formula	system	method	result
W(CO)6 on chlorinated monoclinic HfO2(-111) with 2.3 terminal and 6.9 bridging Cl per nm²	associative (non-dissociative) adsorption at 0.76 nm⁻²	r2SCAN+rVV10	substrate deformation energy E_def,sub 0.00 eV; adsorbate deformation energy 0.01 eV; adsorbate-slab interaction energy, excluding deformation energies -0.50 eV; nonlocal correlation contribution to the adsorption energy (dispersion) -0.37 eV
otherwise hydrogen-covered silicon (001)-(2×1) surface	reaction SiHCl3(g) → SiHCl2* + Cl* (dissociative adsorption; SiHCl2 goes to the Sn atom and Cl to the Si atom) at the two atoms of one dimer (bare Si and bare Sn), surface supercell of 2.36 nm²	r2SCAN+rVV10	ΔE_ZPE of the intrinsic activation barrier (adsorbed state → TS) -0.01 eV; zero-point energy correction to the transition-state energy relative to the separated reactants 0.00 eV; zero-point energy correction to the adsorption energy before reaction 0.01 eV; change in zero-point energy from the separated reactants to the product 0.02 eV